Computed values

Task: estimate the r2SCAN+rVV10 result for a supported Sb_4 cluster on bare TiN(100) (most stable flat-lying geometry).
Answer: shortest intracluster Sb–Sb distance 2.83 angstrom, min. distance to a surface titanium atom 2.99 angstrom, cluster net charge from Bader analysis -1.21 e, net Hirshfeld spin moment of the cluster 0.0 Bohr magnetons and adhesion energy relative to the free cluster frozen in its supported geometry (positive = bound) 4.58 eV

Q: What does DFT (PBEsol) give for a 2-atom Sb cluster on bare β-Mo2N(001) (most stable flat-lying geometry)?
A: The shortest intracluster Sb–Sb distance is 3.37 angstrom, the min. distance to a surface nitrogen atom is 2.32 angstrom, the cluster net charge from Bader analysis is -0.25 e, the net Hirshfeld spin moment of the cluster is 0.0 Bohr magnetons and the adhesion energy relative to the free cluster frozen in its supported geometry (positive = bound) is 6.72 eV.

Q: What does r2SCAN+rVV10 give for Sb_4 cluster on graphene (most stable flat-lying geometry)?
A: The shortest intracluster Sb–Sb distance is 2.77 angstrom, the min. distance to a surface carbon atom is 3.54 angstrom, the cluster net charge from Bader analysis is 0.05 e, the net Hirshfeld spin moment of the cluster is 0.0 Bohr magnetons and the adhesion energy relative to the free cluster frozen in its supported geometry (positive = bound) is 0.57 eV.

Task: estimate the r2SCAN+rVV10 result for cluster of 2 Sb atoms on freestanding single-layer MoS2 with one S vacancy per 16 top-layer S sites (most stable flat-lying geometry) (remark: the flat form isn't level).
Answer: shortest intracluster Sb–Sb distance 2.79 angstrom, min. distance to a surface sulfur atom 2.47 angstrom, cluster net charge from Bader analysis 0.34 e, net Hirshfeld spin moment of the cluster 0.0 Bohr magnetons and adhesion energy relative to the free cluster frozen in its supported geometry (positive = bound) 2.22 eV